Calculated properties

crystal, case, method, remark, log10 of the rate per molecule in s⁻¹ under 100 Pa of the co-reactant (200 °C), log10 of the rate per molecule in s⁻¹ under 100 Pa of the co-reactant (300 °C), log10 of the rate per molecule in s⁻¹ under 100 Pa of the co-reactant (400 °C)
gas-phase reaction MoCl6 + NH3 → MoCl5(NH2) + HCl, -, transition-state theory on CCSD(T)//PBE0-D3(BJ), not checked against measurements; the barrier from the reactants' complex may be much higher, -2.8, -1.8, -1.0
gas-phase reaction Fe(iPr-amd)2 + NH3 → Fe(NH2)(iPr-amd) + HiPr-amd, "iPr-amd: N,N'-diisopropylacetamidinato", transition-state theory on ωB97M(2)//PBE0-D3(BJ), not checked against measurements; the saddle lies below the separated products; the reactants first form a complex; the barrier from the reactants' complex may be much higher, 0.6, 2.4, 2.5